First-principles data

An O atom (bonded to 2 In and 1 Zn; to 3 In and 1 Zn without the defect; 2.78 Å from the defect) at interstitial H (charge -1; as H on metal; nearest metals In at 1.8 Å, In at 1.9 Å, Ga at 3.1 Å, Ga at 3.2 Å and Zn at 3.4 Å) in InGaZnO4 with an amorphous structure was studied in HSE06 on r2SCAN geometries (remark: such values missed their lab check; a learned potential made the glass; usually not the lowest form at this charge; includes a lasting rearrangement of the glass), where its ¹⁷O QCC (C_Q) equals 5.61 MHz.